compound & space group & theory & largest atomic magnetic moment [Bohr magnetons] & volume magnetization μ$_{0M}$ [T] & energy of the lowest non-ferromagnetic order relative to the ferromagnetic state [meV per magnetic atom] \\
\hline
Cs$_6$FeMo$_2$O$_{10}$ & P$\bar{1}$ & r²SCAN+U & 3.11 & 0.00 & -143 \\